Simulation summary

HSE06 predicts that Sn on Zn's site near the interface of amorphous Al2O3 on amorphous InGaZn4O7 (0.3 Å into the amorphous Al2O3 from interface 2, at a site bonded to 3 O) (remark: one site in one model; a metastable level; this method missed its lab check) has an E<sub>t</sub> − E<sub>v</sub> (+1/0), a-Al<sub>2</sub>O<sub>3</sub> of 1.78 eV and an E<sub>CBM</sub>(a-Al<sub>2</sub>O<sub>3</sub>) − ε(+1/0) of 3.66 eV.

TASK gives silicon on the aluminum site near the interface of a-Al<sub>2</sub>O<sub>3</sub> on a-SiO<sub>2</sub> (4.9 Å deep in the a-Al<sub>2</sub>O<sub>3</sub> layer measured from interface 2, bonded to 5 O) (remark: one site in one model; includes a wider rearrangement of the stack; not converged with the cell's size; the same calculation in HSE06 missed its lab check) an E<sub>t</sub> − E<sub>v</sub> (+1/-1), a-Al<sub>2</sub>O<sub>3</sub> of 4.40 eV.

HSE06 gives interstitial hydrogen close to the interface of o-Hf<sub>0.5</sub>Zr<sub>0.5</sub>O<sub>2</sub>(100) with amorphous Al<sub>2</sub>O<sub>3</sub> (1.4 Å from interface 1 in a-Al<sub>2</sub>O<sub>3</sub>, bonded to 1 O for q = +1 and to 1 Hf + 1 Zr for q = -1) (remark: one site in one model; a metastable level; the H stays a proton, with its electrons on the stack's own atoms; its depth differs with its charge; this method missed its lab check) an E<sub>t</sub> − E<sub>v</sub> (0/-1), a-Al<sub>2</sub>O<sub>3</sub> of 2.96 eV and an E<sub>CBM</sub>(a-Al<sub>2</sub>O<sub>3</sub>) − ε(0/-1) of 2.47 eV.

HSE06 predicts that an O vacancy near the interface of a-Al<sub>2</sub>O<sub>3</sub> on In<sub>2</sub>O<sub>3</sub>(001) in the bixbyite (Ia-3) structure (3.0 Å deep in the a-Al<sub>2</sub>O<sub>3</sub> layer measured from interface 1, bonded to 3 Al) (remark: one site in one model; one charge is only metastable; not converged with the cell's size; a lower structure may be missing; this method missed its lab check) has an E<sub>t</sub> − E<sub>v</sub> (+2/0), a-Al<sub>2</sub>O<sub>3</sub> of 4.12 eV and an E<sub>CBM</sub>(a-Al<sub>2</sub>O<sub>3</sub>) − ε(+2/0) of 1.32 eV.

HSE06 gives N substituting for O near the interface of Al<sub>2</sub>O<sub>3</sub> on GaN(0001) (N-face (000-1) GaN/a-Al<sub>2</sub>O<sub>3</sub> interface 2, site 4.6 Å into the Al<sub>2</sub>O<sub>3</sub>, bonded to 3 Al) (remark: one site in one model; this method missed its lab check) an E<sub>t</sub> − E<sub>v</sub> (0/-1), a-Al<sub>2</sub>O<sub>3</sub> of 2.68 eV and an E<sub>CBM</sub>(a-Al<sub>2</sub>O<sub>3</sub>) − ε(0/-1) of 2.76 eV.

HSE06 gives the carbon interstitial (C_i) in the vicinity of the Al<sub>2</sub>O<sub>3</sub>–4H-SiC(0001) interface (3.6 Å into the 4H-SiC from interface 2, the C face, (000-1), of 4H-SiC against Al2O3, bonded to 1 C + 3 Si at charge +2, bonded to 1 C + 3 Si at charge -2) (remark: one site in one model; a metastable level; includes a wider rearrangement of the stack; not converged with the cell's size; this method missed its lab check) an E<sub>t</sub> − E<sub>v</sub> (+1/0), a-Al<sub>2</sub>O<sub>3</sub> of 3.39 eV and an E<sub>CBM</sub>(a-Al<sub>2</sub>O<sub>3</sub>) − ε(+1/0) of 2.05 eV.

HSE06 predicts that O interstitial near the amorphous Al<sub>2</sub>O<sub>3</sub>/amorphous In<sub>3</sub>GaZn<sub>2</sub>O<sub>8</sub> interface (z = 5.6 Å into a-Al<sub>2</sub>O<sub>3</sub> (z = 0 at interface 1), bonding neighbors: q = 0, 1 Al + 1 O, and q = -2, 3 Al) (remark: one site in one model; a metastable level; the defect moves or rebonds away from this site; its depth differs with its charge; this method missed its lab check) has an E<sub>t</sub> − E<sub>v</sub> (-1/-2), a-Al<sub>2</sub>O<sub>3</sub> of 2.03 eV and an E<sub>CBM</sub>(a-Al<sub>2</sub>O<sub>3</sub>) − ε(-1/-2) of 3.41 eV.